Simulation summary

When N$_3$NbTa$_5$ (Cm, monoclinic) is calculated with DFT (PBE) (remark: doubtful: it includes the strain energy of another functional's geometry), the mixing enthalpy with respect to P$\bar{3}$1m Nb$_2$N and P$\bar{3}$1m Ta$_2$N is -3.353 meV per atom.